NaBa3RuO6 (R-3c, No. 167) by r2SCAN shifted to the HSE06 gap → n(E ⊥ c) at 589 nm 2.23, refractive index n in the crystallographic c direction at λ = 589 nm 2.24
Tl3La2BiSe6 (C2/m) by r2SCAN+rVV10 shifted to the HSE06 gap → refractive index along the b axis at 589 nm 3.52, n (λ = 589 nm, E at 42° to a) 3.54, principal refractive index at 589 nm (axis inclined 24° to c) 3.64
RbTaTeO6 (P-31c) by r2SCAN shifted to the HSE06 gap → n(E ⊥ c) at 589 nm 1.86, refractive index n in the crystallographic c direction at λ = 589 nm 1.73
K3ScMo3O12 (Pca21, No. 29) by r2SCAN shifted to the HSE06 gap → index of refraction for a-polarized light (589 nm) 1.82, refractive index along the b axis at 589 nm 1.83, refractive index n in the crystallographic c direction at λ = 589 nm 1.81
K2TlDyI6 (R3, No. 146) by r2SCAN+rVV10 shifted to the HSE06 gap → n(E ⊥ c) at 589 nm 2.04, refractive index n in the crystallographic c direction at λ = 589 nm 2.02
NaCuPaSe3 (Cmcm, No. 63) by r2SCAN shifted to the HSE06 gap → index of refraction for a-polarized light (589 nm) 2.71, refractive index along the b axis at 589 nm 2.43, refractive index n in the crystallographic c direction at λ = 589 nm 2.75
EuSiF6 (R-3m) by r2SCAN shifted to the HSE06 gap → n(E ⊥ c) at 589 nm 1.49, refractive index n in the crystallographic c direction at λ = 589 nm 1.51
RbTa(PO4)2 (C2/m, No. 12) by r2SCAN shifted to the HSE06 gap → refractive index along the b axis at 589 nm 1.68, principal refractive index at 589 nm (axis inclined 34° to c) 1.68, n (λ = 589 nm, E at 37° to a) 1.71
TlTiVF6 (C2/c, No. 15) by r2SCAN+U shifted to the HSE06 gap → 589 nm index of refraction with vibration direction nearly normal to (001) 1.57, refractive index along the b axis at 589 nm 1.59, n (λ = 589 nm, E at 5° to a) 1.61
Sr-åkermanite (Sr2MgSi2O7) (P-421m) by r2SCAN shifted to the HSE06 gap → n(E ⊥ c) at 589 nm 1.64, refractive index n in the crystallographic c direction at λ = 589 nm 1.65
C6H4O2NCl (P-1) by r2SCAN+rVV10 shifted to the HSE06 gap → n (λ = 589 nm, E at 30° to a) 1.51, refractive index for 589 nm light polarised at an angle of 53° to the b-axis 1.89, principal refractive index at 589 nm (axis inclined 39° to c) 2.12
Na2UB2O7 (C2/c) by r2SCAN shifted to the HSE06 gap → n (λ = 589 nm, E at 5° to a) 1.71, refractive index along the b axis at 589 nm 1.78, 589 nm index of refraction with vibration direction nearly normal to (001) 1.80
Sc2VO4(AsO4) (I-4m2) by r2SCAN shifted to the HSE06 gap → n(E ⊥ c) at 589 nm 2.01, refractive index n in the crystallographic c direction at λ = 589 nm 2.18
Rb3Ag(PO4)2 (P-1) by r2SCAN shifted to the HSE06 gap → refractive index for 589 nm light polarised at an angle of 23° to the b-axis 1.60, n (λ = 589 nm, E at 42° to a) 2.31, n (λ = 589 nm, E at 48° to a) 2.99
Ca2YWO6 (C2/m, No. 12) by r2SCAN+U shifted to the HSE06 gap → n (λ = 589 nm, E at 16° to a) 2.16, refractive index for 589 nm light polarised at an angle of 10° to the b-axis 2.19, principal refractive index at 589 nm (axis inclined 48° to c) 2.22
CsRb2TaPo4 (I-42m, No. 121) by r2SCAN shifted to the HSE06 gap + SOC → n(E ⊥ c) at 589 nm 2.89, refractive index n in the crystallographic c direction at λ = 589 nm 2.85
Ba3BiRu2O9 (C2/c, No. 15) by r2SCAN shifted to the HSE06 gap → refractive index along the b axis at 589 nm 2.38, refractive index (589 nm, nearly ⊥ bc plane) 2.42, principal refractive index at 589 nm (axis inclined 7° to c) 2.93
Ti2O3 (Cm) by r2SCAN+U shifted to the HSE06 gap → n (λ = 589 nm, E at 26° to a) 2.44, refractive index for 589 nm light polarised at an angle of 26° to the b-axis 2.53, principal refractive index at 589 nm (axis inclined 14° to c) 2.65
K2PbPuCl8 (Pmmm) by r2SCAN+rVV10 shifted to the HSE06 gap → index of refraction for a-polarized light (589 nm) 2.14, refractive index along the b axis at 589 nm 2.07, refractive index n in the crystallographic c direction at λ = 589 nm 2.14
Rb3Cd2Cl2F5 (I4/mmm, No. 139) by r2SCAN shifted to the HSE06 gap → n(E ⊥ c) at 589 nm 1.57, refractive index n in the crystallographic c direction at λ = 589 nm 1.61
MgMn2V4O12 (C2) by r2SCAN+U shifted to the HSE06 gap → refractive index along the b axis at 589 nm 2.26, n (λ = 589 nm, E at 23° to a) 2.31, principal refractive index at 589 nm (axis inclined 47° to c) 2.44
MnIn2F8 (C2/m, No. 12) by r2SCAN+U shifted to the HSE06 gap → refractive index along the b axis at 589 nm 1.52, principal refractive index at 589 nm (axis inclined 32° to c) 1.52, n (λ = 589 nm, E at 17° to a) 1.56
Cs2HgBr3Cl (Immm) by r2SCAN+rVV10 shifted to the HSE06 gap → index of refraction for a-polarized light (589 nm) 1.92, refractive index along the b axis at 589 nm 2.01, refractive index n in the crystallographic c direction at λ = 589 nm 1.97
Zn3(AsO4)2 (P21/c, No. 14) by r2SCAN shifted to the HSE06 gap → principal refractive index at 589 nm (axis inclined 5° to c) 1.80, refractive index (589 nm, nearly ⊥ bc plane) 1.82, refractive index along the b axis at 589 nm 1.82